First-principles data

[HSE] O vacancy with added NH near the interface of SiO2 on the polar faces of 4H-SiC, depth 0.7 Å from interface 2 into amorphous SiO2, 4H-SiC C face (000-1) (remark: one site in one model; this method missed its lab check): Fermi level above the 4H-SiC VBM at which charge states +1 and 0 have equal formation energy = 0.36 eV